We ran r2SCAN-D4//ωB97X-D3(BJ) on gaseous TeOCl (name: chlorooxotellurium) (remark: this method's mean absolute error is over its lab check's limit; a ground state's spin is unsure) and found that its electron affinity (adiabatic) is 2.05 eV.